We ran r2SCAN on RuRh2Ga3 in P4/mmm and found that its density is 10.59 g/cc, its ⟨dNN⟩ is 2.580 angstrom, its unit-cell edge length a is 3.006 angstrom, its unit-cell parameter c is 8.957 angstrom and its average of the 8 shortest interatomic distances from the Ru site is 2.570 angstrom.
We ran r2SCAN on BaAs in P-62m and found that its density is 4.844 g/cc, its ⟨dNN⟩ is 2.928 angstrom, its unit-cell edge length a is 8.749 angstrom, its unit-cell parameter c is 6.585 angstrom and its As-site bond distance averaged over the first neighbor shell is 2.529 angstrom.
When YIrCoO6 in P312 is calculated with PBEsol (remark: not the ground state), the density is 6.982 g/cc, the ⟨dNN⟩ is 1.920 angstrom, the unit-cell edge length a is 4.991 angstrom, the unit-cell parameter c is 4.807 angstrom and the average of the 6 shortest interatomic distances from the Y site is 2.270 angstrom.
We ran r2SCAN on CaAgGaAl2 in I4mm and found that its density is 4.522 g/cc, its ⟨dNN⟩ is 2.716 angstrom, its unit-cell edge length a is 4.139 angstrom, its unit-cell parameter c is 11.64 angstrom and its average of the 5 shortest interatomic distances from the Ag site is 2.624 angstrom.
When TiNiSb in P4/nmm is calculated with r2SCAN, the density is 7.613 g/cc, the ⟨dNN⟩ is 2.618 angstrom, the unit-cell edge length a is 4.013 angstrom, the unit-cell parameter c is 6.186 angstrom and the average of the 12 shortest interatomic distances from the Ni site is 2.708 angstrom.
When LaPt2Mg2 in P4/mmm is calculated with r2SCAN, the density is 9.029 g/cc, the ⟨dNN⟩ is 2.788 angstrom, the unit-cell edge length a is 4.250 angstrom, the unit-cell parameter c is 5.882 angstrom and the average of the 4 shortest interatomic distances from the Mg site is 2.662 angstrom.
We ran r2SCAN+rVV10 on Mo3S5Te in P31m and found that its density is 5.341 g/cc, its ⟨dNN⟩ is 2.419 angstrom, its unit-cell edge length a is 5.737 angstrom, its unit-cell parameter c is 6.279 angstrom and its average of the 6 shortest interatomic distances from the Mo site is 2.491 angstrom.
We ran r2SCAN on Cd2SeS in P-4m2 (2/2 superlattice) and found that its density is 5.151 g/cc, its ⟨dNN⟩ is 2.590 angstrom, its unit-cell edge length a is 4.251 angstrom, its unit-cell parameter c is 11.98 angstrom, its average bond length from S to its 4 closest atoms is 2.557 angstrom and its average bond length from Se to its 4 closest atoms is 2.645 angstrom.